Computed values

AsTeCl (P3m1, #156) was studied in r2SCAN+rVV10, where its in-plane electron effective mass m*ab equals 0.17 m_e and its electron effective mass along the c axis equals 0.68 m_e.
Within r2SCAN, Na4K2Ge2O7 (P2_1, #4) is found to have an electron effective mass me* along the b direction of 0.42 m_e, an electron effective mass along a direction 6° from [101] of 0.45 m_e and an electron effective mass along a direction 6° from [10−1] of 0.46 m_e.
Lu2NBr3 (C2/m, #12) was studied in r2SCAN+rVV10, where its electron effective mass me* along the b direction equals 0.68 m_e, its electron effective mass along a direction 17° from [100] equals 1.4 m_e and its me* (17° from c*) equals 4.4 m_e.
Na2LiTlF6 (P21/c) was studied in r2SCAN, where its me* (10° from c*) equals 0.86 m_e, its electron effective mass me* along the b direction equals 0.91 m_e and its electron effective mass along a direction 10° from [100] equals 0.93 m_e.